Formula  Space group  Functional  Unscreened plasma frequency [eV]  Fermi-surface rms average of vF [×10⁵ m/s]  ρλ [×10⁻¹⁶ Ω m²]  Smallest principal plasma frequency [eV]  Largest principal value of ωp [eV]  Product of bulk resistivity and mean free path (ρ0λ) along the optimal axis [×10⁻¹⁶ Ω m²]
PaCr2Na3Te6  C2/m  r2SCAN+rVV10  1.20  2.39  86.6  0.40  1.48  57.9